Calculated properties

formula, symmetry, system, theory, remark, result
tungsten carbide (WC), "P6̄m2, #187", "structure type WC, tensile axis ∥ [101̄1], other σij = 0", RPBE, not checked against measurements, engineering tensile strain at the peak stress 12.5 %
wurtzite GaN, -, "sulfur–cadmium complex (SN–CdGa), charge 0, atom: Cd with 3 N at 2.14 to 2.15 Å and 1 S at 2.42 Å, part of the defect", r2SCAN ΔSCF, "such values missed their lab check, which had only other elements", core-level Cd 3d binding-energy shift (relative to Cd on Ga's site at charge -1) 0.75 eV; initial-state part of the Cd 3d shift (relative to Cd on Ga's site at charge -1) 0.86 eV; final-state (screening) part of the Cd 3d shift (relative to Cd on Ga's site at charge -1) -0.11 eV
AlSb(110) surface without adsorbates, -, "neutral Bi atom on Sb's site, lateral cell area of 1.61 nm²", rev-vdW-DF2//r2SCAN+rVV10, r2SCAN+rVV10 missed its lab check, segregation energy from the sixth atomic layer to the top atomic layer (negative if favourable) -0.31 eV; segregation energy from the sixth atomic layer to the second atomic layer (negative if favourable) -0.03 eV; segregation energy from the sixth atomic layer to the third atomic layer (negative if favourable) -0.03 eV; segregation energy from the sixth atomic layer to the fourth atomic layer (negative if favourable) -0.01 eV
monoclinic ZrO₂, "P2₁/c, #14", "tantalum–strontium complex (TaZr–SrZr), charge -1, atom: Ta with 7 O at 1.91 to 2.25 Å, part of the defect", HSE06 ΔSCF on r2SCAN geometries, "such values missed their lab check, which had only other elements; the frozen core may make Ta's shifts 10 to 20% too large", core-level Ta 4f binding-energy shift (relative to Ta on Zr's site at charge +1) -0.56 eV
tausonite (SrTiO₃), -, iridium substitutional on titanium (IrTi), r2SCAN with HSE06 band edges, "not converged with the cell's size; spin-orbit coupling matters here, and is left out; less sure for a partly filled d or f shell; the host's gap is unsure", transition level above valence band (+3/+2) 0.59 eV; transition level below conduction band (+3/+2) 2.74 eV
excess helium atom in a-Ti₄₂Si₈N₅₀, -, "single supercell, highest TS on the easiest percolation path, d(Ti) = 1.88, 1.96, 2.07 Å", r2SCAN meta-GGA, a learned potential made the glass, Bader charge of He -0.12 e; rough partial volume of He 6.6 Å³; largest displacement of a host atom (one of Si) 0.44 Å
OSG network (SiCOH) of composition Si₃₀C₁₀O₅₅H₃₀ with a third as many CH3 groups as silicon atoms, -, "reaction Si-O + CH3OH → Si-OCH3 + H-O of one molecule with one Si-O bond, one site chosen for a low-lying TS, d(Si–O) = 1.63 Å, ∠Si–O–Si = 126°, 4 O on the attacked Si, 2 Si on the leaving O", transition-state theory on r2SCAN+rVV10, not checked against measurements; the glass is a bond-switching model; no tunnelling or back reaction, "log10 of the prefactor in s⁻¹ (including the zero-point term, 900 °C) 11.5"
"cleavage of hydrogen from surface-bound CH₂CH, with C₂H₂ and H both staying adsorbed, on Ni₂Al₃(101̄1) terminated by aluminum", -, -, r2SCAN+rVV10//rev-vdW-DF2, the same calculation in rev-vdW-DF2 missed its lab check, activation barrier from the adsorbed reactant 0.70 eV
Si₂H₆ on Me-amd-precovered Ru(101̄5) (2.4 Me-amd/nm²), -, "1.69 nm² cell, Me-amd: N,N'-dimethylacetamidinate", r2SCAN+rVV10//rev-vdW-DF2, the same calculation in rev-vdW-DF2 missed its lab check on clean surfaces; an adsorbate has partly split; an adsorbed state may be short-lived; it may split as it lands, adsorption energy (negative if bound) -4.71 eV
clean (100)-oriented TiN surface, -, "O atom (in C6H5CoO; bonded to C, and to Ti of the surface) of the adsorbed product of the step CoCp(CO)2 → Co(C5H5)(CO)* + CO*, 0.86 nm⁻² coverage", r2SCAN ΔSCF on r2SCAN+rVV10 geometries, not checked against measurements; the product may have lower forms, "core-level O 1s binding-energy shift (relative to O bonded to C in gaseous CoCp(CO)2, after adding the adsorbate-free surface's work function) -4.10 eV; initial-state part of the O 1s shift (relative to O bonded to C in gaseous CoCp(CO)2, after adding the adsorbate-free surface's work function) -1.63 eV; final-state (screening) part of the O 1s shift (relative to O bonded to C in gaseous CoCp(CO)2, after adding the adsorbate-free surface's work function) -2.47 eV"
CH₂ adsorbed on C-precovered (12.1 nm⁻²) Al-terminated Al₃Ti(110), -, lateral cell area: 1.4 nm², RPBE//rev-vdW-DF2, the same calculation in rev-vdW-DF2 missed its lab check on clean surfaces; the surface itself rearranges; the layer rearranges into a lower form than its reference; an adsorbed state may be short-lived; the search may have missed a lower arrangement of the layer; may include a further rebuilding of the surface, formation energy (against CH4(g) and H2(g)) -0.25 eV; change in adsorption energy from the clean surface (positive if weaker) -1.50 eV
C at the Σ17 (530)[001] symmetric tilt grain boundary in bcc W, -, "interstitial, 3.42 solute atoms per nm²", r2SCAN meta-GGA, the solute changed the boundary's structure, "shortest C-W distance 2.19 Å; Bader charge of the C solute -1.52 e; expansion normal to the boundary, relative to the clean one 0.04 Å"